Computed values

At the r2SCAN ΔSCF on r2SCAN+rVV10 geometries level, a surface Ru atom (bonded to 9 Ru, and to Hf of the adsorbate; level with the adsorbate-free surface's top heavy atom) beside intact adsorbed HfF4 on adsorbate-free Ru(0001) (surface coverage 0.99 nm⁻²) (remark: its lab check passed, but had no case like this) shows a core-level Ru 3d5/2 binding energy (from the Fermi level, calibrated to one measured line) of 279.50 eV, a core-level Ru 3d5/2 binding-energy shift (relative to the substrate's own line) of -0.49 eV, an initial-state part of the Ru 3d5/2 shift (relative to the substrate's own line) of -0.54 eV and a final-state (screening) part of the Ru 3d5/2 shift (relative to the substrate's own line) of 0.05 eV.